Compound & Case & Functional & Remark & Result \\
\hline
bare (111)-oriented aluminum surface & surface Al atom (bonded to 9 Al, and to Ni of the adsorbate; 0.1 Å above the adsorbate-free surface's top heavy atom; one of 3 alike) beside the adsorbed product of the step Ni(CO)4 → Ni(CO)3* + CO*, 0.91 nm⁻² coverage & RPBE ΔSCF on r2SCAN+rVV10 geometries & its lab check passed, but had no case like this; the product may have lower forms & Al 2p3/2 binding energy (referenced to the Fermi level, calibrated to one measured line) 72.84 eV; ΔBE(Al 2p3/2) vs. the substrate peak 0.20 eV \\
hydroxylated (1-102)-oriented α-Al2O3 slab with 4.1 singly coordinated and 4.1 bridging OH groups per nm² & surface Al atom (bonded to 5 O, and to S of the adsorbate; 1.5 Å below the adsorbate-free surface's top heavy atom) beside reacted EtSH (split into C2H5S (on Al) and H (on O)), 0.82 nm⁻² coverage & r2SCAN ΔSCF on r2SCAN+rVV10 geometries & its lab check passed, but had no case like this; its calibration, in a metal, may not carry over; other products may be lower & binding energy Eb of the aluminum 2p3/2 level with respect to the vacuum level of the surface without adsorbates (calibrated to one measured line) 78.97 eV \\
hydroxylated h-La2O3(0001) with 10.0 OH nm⁻² & Al atom (in AlCl2; bonded to 2 Cl, and to 2 O of the surface) of the adsorbed product of the step O-H* + AlCl3 → O-AlCl2* + HCl, 0.83 nm⁻² coverage & r2SCAN ΔSCF on r2SCAN+rVV10 geometries & its lab check passed, but had no case like this; one of several forms of this termination; the surface is metastable, as it has a lower form; its calibration, in a metal, may not carry over; the product may have lower forms; a little less sure, as it converged slowly & binding energy Eb of the aluminum 2p3/2 level with respect to the vacuum level of the surface without adsorbates (calibrated to one measured line) 77.86 eV \\
amorphous Si2N2O slab with 1.7 NH2/nm², 3.4 OH/nm² and 3.4 NH/nm² on its surface & Al atom (bonded to 3 C, and to O of the surface) of intact adsorbed AlMe3, 0.85 nm⁻² coverage & PBEsol ΔSCF on r2SCAN+rVV10 geometries & its lab check passed, but had no case like this; one small patch, and a learned potential made the glass; the surface is metastable, as it has a lower form; its calibration, in a metal, may not carry over & binding energy Eb of the aluminum 2p3/2 level with respect to the vacuum level of the surface without adsorbates (calibrated to one measured line) 77.09 eV \\